Calculated properties

Calculations on the reaction [C4H9S]* + Ru(tmm)(CO)3 → [C4H9S]Ru(tmm)(CO)2* + CO (Ru(tmm)(CO)3 = tricarbonyl(trimethylenemethane)ruthenium) at a full inhibitor layer of butanethiol (bound by BuSH + OH* → C4H9S* + H2O; 5.2 per nm²), less one molecule per cell, on amorphous InGaZnO4 with 6.9 OH per nm² (1.16 nm² cell, gas at 10 Pa) with transition-state theory on optB88-vdW//r²SCAN+rVV10 (remark: not checked against measurements; an unconfirmed saddle; one patch of a glass that a learned potential made; the separated products may be too high; the slab has a lower form; with estimated vibrations) yield a log₁₀ of the net reaction rate per surface site (s⁻¹) at 150 °C, side reactions ignored of -19.1, a log₁₀ of the net reaction rate per surface site (s⁻¹) at 250 °C, side reactions ignored of -15.6 and a log₁₀ of the net reaction rate per surface site (s⁻¹) at 350 °C, side reactions ignored of -13.2.
With transition-state theory on HSE06-D3(BJ)//r²SCAN+rVV10, we obtain for the reaction Ru(chd)(CO)2* + H2 → Ru(chd)(CO)(H2)* + CO (with the co-reactant's H-H bond parted) on amorphous Si3N4 with 4.3 NH2 and 4.3 NH per nm², carrying the product of Ru(chd)(CO)3 → Ru(chd)(CO)2* + CO (at a gas pressure of 10 Pa, in a 1.16 nm² simulation cell) (remark: not checked against measurements; a lower path may exist; its edge-sharing tetrahedra may be unusually reactive; one patch of a glass that a learned potential made; the slab has a lower form; with estimated vibrations) a log₁₀ of the net reaction rate per surface site (s⁻¹) at 150 °C, side reactions ignored of -15.0, a log₁₀ of the net reaction rate per surface site (s⁻¹) at 250 °C, side reactions ignored of -11.4, a log₁₀ of the net reaction rate per surface site (s⁻¹) at 350 °C, side reactions ignored of -8.9 and a log₁₀ of the net reaction rate per surface site (s⁻¹) at 450 °C, side reactions ignored of -7.1.
With transition-state theory on optB88-vdW//r²SCAN+rVV10, we obtain for the reaction Mo(C6H6)2 → C12H11Mo* + H* (by C-H scission, on the surface's metal atoms) at a full inhibitor layer of acetylacetone (enol) (bound by Hacac → C5H7O2* + ½ H2; 3.4 per nm²) on bare TiN(100) (1.78 nm² cell, gas at 10 Pa) (remark: not checked against measurements; a structure isn't fully relaxed; from a constrained structure, not a true saddle; its electronic state is in doubt; the final products' energy is unknown; with estimated vibrations) a log₁₀ of the net reaction rate per surface site (s⁻¹) at 150 °C, side reactions ignored of -54.1, a log₁₀ of the net reaction rate per surface site (s⁻¹) at 250 °C, side reactions ignored of -43.8 and a log₁₀ of the net reaction rate per surface site (s⁻¹) at 350 °C, side reactions ignored of -36.7.
Calculations on the reaction [C2F3O2]* + MoO2Cl2 → Cl* + [C2F3O2]MoO2Cl at a full inhibitor layer of CF3COOH (bound by CF3COOH + OH* → C2O2F3* + H2O; 3.4 per nm²) on a-SiO2 slab with 4.1 surface OH per nm² (at a gas pressure of 10 Pa, in a 1.45 nm² simulation cell) with transition-state theory on rev-vdW-DF2//r²SCAN+rVV10 (remark: not checked against measurements; one patch of a glass that a learned potential made; the slab has a lower form; with estimated vibrations) yield a log₁₀ of the net reaction rate per surface site (s⁻¹) at 250 °C, side reactions ignored of -15.4, a log₁₀ of the net reaction rate per surface site (s⁻¹) at 400 °C, side reactions ignored of -12.2 and a log₁₀ of the net reaction rate per surface site (s⁻¹) at 550 °C, side reactions ignored of -10.1.
Calculations on the reaction O-H* + Ru(chd)(CO)3 → O-Ru(CO)3(chd·H)* (Ru(chd)(CO)3 = tricarbonyl(1,3-cyclohexadiene)ruthenium) on a-Al2O3 slab with 7.2 surface OH per nm² (at a gas pressure of 10 Pa, in a 1.11 nm² simulation cell) with transition-state theory on optB88-vdW//r²SCAN+rVV10 (remark: r2SCAN+rVV10 missed its lab check on sticking probabilities; a lower path may exist; one patch of a glass that a learned potential made; the product can fall back, so it assumes a further step that takes 1 s; the slab has a lower form; with estimated vibrations) yield a log₁₀ of the net reaction rate per surface site (s⁻¹) at 150 °C, side reactions ignored of -14.1, a log₁₀ of the net reaction rate per surface site (s⁻¹) at 250 °C, side reactions ignored of -14.1, a log₁₀ of the net reaction rate per surface site (s⁻¹) at 350 °C, side reactions ignored of -14.1 and a log₁₀ of the net reaction rate per surface site (s⁻¹) at 450 °C, side reactions ignored of -14.1.
Calculations on the reaction MoCl5 → MoCl4* + Cl* on bare Rh(111) slab (at a gas pressure of 10 Pa, in a 0.99 nm² simulation cell) with transition-state theory on rev-vdW-DF2//r²SCAN+rVV10 (remark: this method missed its lab check on sticking probabilities; its electronic state is in doubt; r2SCAN+rVV10's magnetism here may be an artefact; the product can fall back, so it assumes a further step that takes 1 s) yield a log₁₀ of the net reaction rate per surface site (s⁻¹) at 150 °C, side reactions ignored of 3.2, a log₁₀ of the net reaction rate per surface site (s⁻¹) at 250 °C, side reactions ignored of 2.6, a log₁₀ of the net reaction rate per surface site (s⁻¹) at 350 °C, side reactions ignored of 2.2 and a log₁₀ of the net reaction rate per surface site (s⁻¹) at 450 °C, side reactions ignored of 1.9.
With transition-state theory on ωB97M-V//r²SCAN+rVV10, we obtain for the reaction O-H* + Ru(tmm)(CO)3 → O-Ru(CO)3(tmm·H)* (Ru(tmm)(CO)3 = tricarbonyl(trimethylenemethane)ruthenium) at a full inhibitor layer of ethanol (bound by EtOH + OH* → C2H5O* + H2O; 4.7 per nm²), less one molecule per cell, on a-Ta2O5 slab with 4.7 surface OH per nm² (at a gas pressure of 10 Pa, in a 1.27 nm² simulation cell) (remark: not checked against measurements; one patch of a glass that a learned potential made; the product can fall back, so it assumes a further step that takes 1 s; the slab has a lower form; with estimated vibrations) a log₁₀ of the net reaction rate per surface site (s⁻¹) at 150 °C, side reactions ignored of -7.6, a log₁₀ of the net reaction rate per surface site (s⁻¹) at 250 °C, side reactions ignored of -6.8 and a log₁₀ of the net reaction rate per surface site (s⁻¹) at 350 °C, side reactions ignored of -7.8.
With transition-state theory on r²SCAN+rVV10, we obtain for the reaction Mo(CO)6 → Mo(CO)5* + CO* at a full inhibitor layer of 1-hexyne (bound by BuCCH → C6H9* + ½ H2; 5.9 per nm²) on bare Mo(110) slab (at a gas pressure of 10 Pa, in a 1.54 nm² simulation cell) (remark: not checked against measurements; from a constrained structure, not a true saddle; the final products' energy is unknown; with estimated vibrations) a log₁₀ of the net reaction rate per surface site (s⁻¹) at 150 °C, side reactions ignored of -67.5, a log₁₀ of the net reaction rate per surface site (s⁻¹) at 250 °C, side reactions ignored of -55.3 and a log₁₀ of the net reaction rate per surface site (s⁻¹) at 350 °C, side reactions ignored of -47.0.